{"compound": "ZrNbCN", "space_group": "Pmma", "method": "r2SCAN", "optical reflectivity at a wavelength of 589 nm [%]": 42.15, "index of refraction at 589 nm": 2.374, "589 nm extinction coefficient": 2.243, "index of refraction at 193 nm": 2.345, "193 nm extinction coefficient": 2.296}
{"compound": "In₃BN₃Sb", "space_group": "P3m1", "method": "rev-vdW-DF2", "formation enthalpy [eV per atom]": 0.19}
{"compound": "InAgSnCu", "space_group": "Pmm2", "method": "SOGGA11", "589 nm extinction coefficient": 4.905, "index of refraction at 193 nm": 0.604, "193 nm extinction coefficient": 1.724}
{"compound": "CaB₂S₄", "space_group": "Cccm", "method": "PBEsol", "static k value": 9.1}
{"compound": "TaW4MoAs6", "space_group": "P3m1", "system": "+0.8% uniaxial strain along [0001]", "method": "PBEsol", "DOS near E_F (about ±0.4 eV) [states/eV per atom]": 0.952, "strain-induced change in total energy [meV/atom]": 0.774, "applied uniaxial stress (σ > 0 for tension) [GPa]": 2.175}
{"compound": "C₄Cl₆", "space_group": "C2/m", "system": "P = 6 GPa", "method": "vdW-DF3-opt1", "average volume per atom [Å3/atom]": 16.6}
{"compound": "CoNi4Cu3", "space_group": "P2/m", "system": "+2% biaxial strain in the (001) plane", "method": "HSE06", "remark": "doubtful", "strain-induced change in total energy [meV/atom]": 7.624, "mean biaxial stress (tension positive) [GPa]": 4.863}
{"compound": "Sr2Fe3O5", "space_group": "Cmmm", "system": "spins alternating (001) planes", "method": "PBEsol", "average volume per atom [Å3/atom]": 13.0}
{"compound": "Au₂Ni₃Ti", "space_group": "Cmmm", "method": "r2SCAN+rVV10", "calculated band-gap energy [eV]": 0.00}
{"compound": "orthoenstatite-type magnesium metagermanate", "method": "PBEsol", "electron band mass [m0]": 0.36}
{"compound": "InCoRh₂", "space_group": "I4/mmm", "method": "SevenNet-l3i5 (machine-learned potential)", "remark": "doubtful: it relaxed to a cell whose proportions differ from the given one's by over 8%", "lowest zone-center optical phonon frequency (negative if imaginary) [cm⁻¹]": 82.17}
{"compound": "SnNiAuAg", "space_group": "P3m1", "system": "P = 10 GPa", "method": "r2SCAN", "DOS near E_F (about ±0.2 eV) [states/eV per atom]": 0.353}
{"compound": "Ru₂FeCrTa₂", "space_group": "C2/m", "system": "+3% uniaxial deformation along [100]", "method": "PBEsol", "net magnetic moment μ [μB per atom]": 0.18}
{"compound": "Pt₃Co", "space_group": "Cmmm", "method": "HSE06", "DOS near E_F (about ±0.2 eV) [states/eV per atom]": 0.406, "spin polarization ratio near the Fermi energy [%]": 1.91, "largest local magnetic moment (spin contribution) [Bohr magnetons]": 2.418, "measured": "Pt3Co (Cu3Au type, Pm-3m): ordered moment = 1.64 μB (for Co, atomically ordered)"}
{"compound": "PtSrP₆", "space_group": "C2/m", "method": "vdW-DF", "θ_D from the mean sound velocity [K]": 285.9}
{"compound": "BaSrTi₂O₆ (BST50)", "space_group": "P4/mmm", "method": "LDA", "calculated band-gap energy [eV]": 1.71, "measured": "Ba0.5Sr0.5TiO3 (alloy, Pm-3m): optical gap = 3.96 eV (film)"}